Calculated properties

Sc6OsBi2 (space group P-62m) | anisotropic Eliashberg theory in PBEsol, with spin-orbit coupling | Tc (anisotropic Eliashberg + SOC) 2.3 K
orthorhombic Ba₃Pd₆In₅ (space group No. 71) | anisotropic Eliashberg theory in PBEsol, with spin-orbit coupling | Tc (anisotropic Eliashberg + SOC) 0.5 K